Simulation summary

formula, symmetry, functional, result
Ba2Au5Al5, Amm2, r2SCAN, calculated Eg 0.0 eV
Li12Zn3Al3Sn2, "R3m, rhombohedral", "r2SCAN, from the optical spectrum", Drude plasma frequency 4.55 eV
1:2 ordered perovskite Ba3MgTa2O9, -, HSE06, calculated direct band gap 5.06 eV
Sr2Ca3Ge3, "I4cm, tetragonal", r2SCAN, rms Fermi velocity 1.70 10⁵ m/s